Cu2HgSnSeS3 (Cm); r²SCAN (remark: may be too low, without LO-TO splitting); highest phonon frequency 339 cm-1
La3WN5 (I4/mcm), holes; r2SCAN+SOC (remark: The undoped crystal's own electrons and holes change the coefficient by 10 μV/K or more up to 10¹⁸ per cm³ at 900 K, and the second set's often at heavier doping and lower temperature too. Those values hang on the gap, and on giving electrons and holes the same relaxation time. r2SCAN usually makes a gap too narrow. HSE06 gives these bands a gap of 1.57 eV); highest power factor over relaxation time (300 K) 28 ×10¹⁰ W/(m K² s); highest power factor over relaxation time (600 K) 64 ×10¹⁰ W/(m K² s); highest power factor over relaxation time (900 K) 89 ×10¹⁰ W/(m K² s)
Pd8In2Se (No. 123); r²SCAN; electron phonon coupling lambda 0.20; three lowest branches share of lambda 29 %; superconducting temperature 0.00 K; superconducting temperature anisotropic 0.00 K; Sommerfeld coefficient with phonon enhancement 8.7 mJ/(K² mol of formula units); states of both spins at Fermi level 0.28 per eV per atom
Mn6FeCo (No. 123); r²SCAN; mean phonon frequency (Mn) 196 cm-1; mean phonon frequency (Fe) 205 cm-1; mean phonon frequency (Co) 201 cm-1
K3BiS3 (P213); r2SCAN+rVV10 and r2SCAN; largest shear thickness coupling k2 0.2 %; largest clamped film e31f 0.05 C/m²; largest harvesting figure 0.03 GPa
apatite-type Sr10(PO4)6S; r²SCAN; mean linear thermal expansion at 300 K 11.6 ppm/K; mean linear thermal expansion from 300 to 1000 K 12.7 ppm/K; fully quasi harmonic thermal expansion at 300 K 12.3 ppm/K; mean Gruneisen parameter at 300 K 1.30; thermal pressure at 300 K 2.6 MPa/K; zero point swelling 0.73 % of volume
SrMn4O8 (No. 12); r2SCAN+U and HSE06; strongest infrared line 415 cm-1; strongest infrared line's intensity 3190 km/mol; total infrared intensity 10477 km/mol; highest polar longitudinal frequency 717 cm-1
SrFe3O(PO4)3 (No. 11); r2SCAN+U; rms displacement along one axis at 298 K (Sr) 0.091 Å; rms displacement along one axis at 298 K (Fe) 0.076 Å; rms displacement along one axis at 298 K (P) 0.074 Å; rms displacement along one axis at 298 K (O) 0.101 Å
Sr2CaP2 (No. 36), hole carriers; HSE06+SOC; Seebeck coefficient at 300 K (doping 1e+18 per cm³) 522 μV/K; Seebeck coefficient at 300 K (doping 1e+19 per cm³) 327 μV/K; Seebeck coefficient at 300 K (doping 1e+20 per cm³) 154 μV/K; Seebeck coefficient at 300 K (doping 1e+21 per cm³) 43 μV/K
MgZnS2 (No. 156), T = 300 K; r²SCAN; cubic forces at classical thermal displacements percent of harmonic 21; four phonon percent of heat carrying phonons scattering 10; tunnelling percent of conductivity 0.00
Ba2GeTe2Se2 (No. 11); r2SCAN+SOC (remark: The undoped crystal's own electrons and holes change the coefficient by 10 μV/K or more up to 10¹⁸ per cm³ at 900 K, and the second set's often at heavier doping and lower temperature too. Those values hang on the gap, and on giving electrons and holes the same relaxation time. r2SCAN usually makes a gap too narrow. HSE06 gives these bands a gap of 1.42 eV); undoped conductivity over relaxation time (best conducting, 600 K) 0.00039 ×10¹⁸ per Ω m s; undoped conductivity over relaxation time (best conducting, 900 K) 0.018 ×10¹⁸ per Ω m s; undoped conductivity over relaxation time (second, 600 K) 0.00039 ×10¹⁸ per Ω m s; undoped conductivity over relaxation time (second, 900 K) 0.017 ×10¹⁸ per Ω m s; undoped conductivity over relaxation time (third, 600 K) 9e-05 ×10¹⁸ per Ω m s; undoped conductivity over relaxation time (third, 900 K) 0.0040 ×10¹⁸ per Ω m s
SnTaF7 (No. 11); r²SCAN (remark: has imaginary modes; without LO-TO splitting); highest zone-center phonon frequency 668 cm⁻¹
MgInGaSe4 (I-4), at 300 K; r2SCAN+rVV10; frequency below which heat is carried (50%) 34 cm-1; frequency below which heat is carried (90%) 76 cm-1
double perovskite barium indium tantalate, hole carriers; r2SCAN+SOC; Seebeck coefficient at 900 K (doping 1e+18 per cm³) 868 μV/K; Seebeck coefficient at 900 K (doping 1e+19 per cm³) 670 μV/K; Seebeck coefficient at 900 K (doping 1e+20 per cm³) 472 μV/K; Seebeck coefficient at 900 K (doping 1e+21 per cm³) 275 μV/K
K2Zn(NH2)4 (P-1), electrons; r2SCAN+SOC; Seebeck coefficient at 600 K (doping 1e+18 per cm³) -480 μV/K; Seebeck coefficient at 600 K (doping 1e+19 per cm³) -285 μV/K; Seebeck coefficient at 600 K (doping 1e+20 per cm³) -115 μV/K
CoGaCrO4 (No. 91); r2SCAN+U and HSE06; strongest infrared line 447 cm-1; strongest infrared line's intensity 1357 km/mol; total infrared intensity 4609 km/mol; highest polar longitudinal frequency 699 cm-1